First-principles data

A defect pair of a P-for-Si substitution and a C-for-O substitution in low quartz (SiO2) (spin state with total moment 1 μB for defect charge +2 and 2 μB for defect charge +1, metastable form of the defect at charge +1) was studied in HISS (remark: one charge is never the lowest (negative U); it has rearranged away from the named sites; a lower electronic state was found; the pair isn't bound at some charges; the carrier changes its orbital on the way; one vibration describes it poorly; other motions may carry the capture; such barriers missed their lab check, and real ones can be far lower), where its ΔEb for h⁺ capture (Marcus), initial charge state +1 equals 0.18 eV.
The reaction Ga(CH3)2* + H* → GaCH3* + CH4(g) (elimination from an adsorbed fragment; the group's CH3 leaves with the other site's H) at neighbouring atoms of two dimers in one row (Ge-Ga(CH3)2 and Ge-H) on otherwise saturated H/Si(001)-(2×1) surface (2.36 nm² surface cell) was studied in HSE06-D3(BJ)//r²SCAN+rVV10 (remark: not checked against measurements), where its reaction energy to the separated products equals 0.19 eV, its energy of reaction to the adsorbed products, without desorption equals 0.03 eV and its ΔE for desorption of the volatile product equals 0.16 eV.
Within r²SCAN-D4//ωB97X-D3(BJ), the reaction VOCl3 + HN(CH3)2 → VO(N(CH3)2)Cl2 + HCl in the gas phase (remark: the same calculation in ωB97M-V missed its lab check on activation energies) is found to have a Δ‡H at 298 K (singlet PES, referenced to separated reactants) of 19.2 kJ mol⁻¹.
A defect pair of a missing As atom and a Si-for-As substitution in GaAs (charge -1, spin 1/2, about C1 symmetry, nucleus: Ga with 3 As at 2.50 to 2.62 Å and 1 Ga at 2.90 Å, 3.58 Å from the atom with the most spin) was studied in HSE06 hybrid DFT (remark: this charge is never the stable one), where its net spin within the atom's Voronoi cell equals 0.044 electrons, its s contribution to the site's PAW-sphere spin magnetisation equals 0.014 electrons, its p-orbital spin population in the atom's PAW sphere equals 0.009 electrons and its d-orbital spin population in the atom's PAW sphere equals 0.007 electrons.